crystal & space group & case & method & remark & mean nearest-neighbour (NN) spacing [Å] & geometric slab thickness excluding atomic radii [Å] & shortest interatomic contact [Å] \\
\hline
W$_4$VTa$_3$ & P4/mmm, No. 123 & (110) face, slab thickness = 9.0 Å & r²SCAN & - & 2.676 & 6.769 & 2.549 \\
Rb$_2$TeO$_2$F$_4$ & I4/m, No. 87 & (101) face, slab thickness = 10.2 Å & HSE & - & 2.110 & 8.180 & 1.797 \\
L12 Mn3Sb & Pm-3m & (111) surface, 8.7 Å film & r²SCAN & - & 2.668 & 7.882 & 2.656 \\
AlRu$_2$Mo & P4/mmm, No. 123 & (110) face, slab thickness = 4.2 Å & r²SCAN & - & 2.551 & 2.244 & 2.521 \\
AlInAsSb & Pmn2$_1$, No. 31 & (100) face, slab thickness = 6.5 Å & HSE & - & 2.540 & 4.830 & 2.405 \\
TiHf$_2$Ge$_2$ & P4/mbm, No. 127 & (101) face, slab thickness = 9.8 Å & r²SCAN & - & 2.631 & 9.113 & 2.541 \\
Mo$_2$WSi$_6$ & Fmmm, No. 69 & (010) face, slab thickness = 7.8 Å & r²SCAN & - & 2.518 & 6.260 & 2.504 \\
La2AlSi & P21/m & (100) surface, 11.7 Å film & r²SCAN & - & 2.879 & 9.765 & 2.579 \\
HgCd$_2$S$_3$ & P3m1, No. 156 & (11-20) face, slab thickness = 8.3 Å & r²SCAN & - & 2.486 & 6.762 & 2.471 \\
Ga$_4$Cu$_2$YCa & Amm2, No. 38 & (110) face, slab thickness = 5.3 Å & r²SCAN & - & 2.584 & 4.767 & 2.446 \\
Al$_5$Rh$_4$Ru & P4/mmm, No. 123 & (101) face, slab thickness = 5.8 Å & r²SCAN & - & 2.438 & 5.177 & 2.419 \\
orthorhombic perovskite yttrium indium oxide & - & (001) face, slab thickness = 5.5 Å & HSE & - & 2.106 & 4.210 & 2.050 \\
Mn$_2$VNb & P4/mmm, No. 123 & (110) face, slab thickness = 8.3 Å & GGA-PBEsol & doubtful & 2.428 & 6.539 & 2.379 \\
Sn$_2$Ni & Pnma, No. 62 & (100) face, slab thickness = 10.1 Å & r²SCAN & - & 2.556 & 8.890 & 2.431 \\
AlNbTiN & P-6m2, No. 187 & (11-20) face, slab thickness = 7.5 Å & r²SCAN & - & 2.217 & 5.965 & 1.924 \\
BaNiSn & P213 & (001) surface, 13.7 Å film & r²SCAN & - & 2.634 & 12.01 & 2.416 \\
ZrPtGe & Pnma & (010) surface, 5.9 Å film & r²SCAN & - & 2.576 & 4.477 & 2.400 \\
AlGa$_4$In & C2/m, No. 12 & (110) face, slab thickness = 11.8 Å & GGA-PBEsol & - & 2.688 & 10.53 & 2.627 \\
PdRhSc$_2$ & P4/mmm, No. 123 & (110) face, slab thickness = 4.5 Å & r²SCAN & - & 2.652 & 2.340 & 2.627 \\
FeCa$_4$O$_5$ & I4/m, No. 87 & (100) face, slab thickness = 3.7 Å & r²SCAN & - & 2.159 & 3.350 & 1.992 \\
RhAsP & P2$_1$/c, No. 14 & (001) face, slab thickness = 11.0 Å & r²SCAN & - & 2.292 & 9.190 & 2.235 \\
SrTe & P63/mmc & (11-20) surface, 11.5 Å film & HSE & - & 3.263 & 9.343 & 3.206 \\
AgNaF$_2$ & C2/m, No. 12 & (100) face, slab thickness = 5.4 Å & HSE & - & 2.086 & 3.641 & 2.038 \\
Ta5Rh & Cmmm & (010) surface, 6.8 Å film & r²SCAN & - & 2.736 & 4.471 & 2.701 \\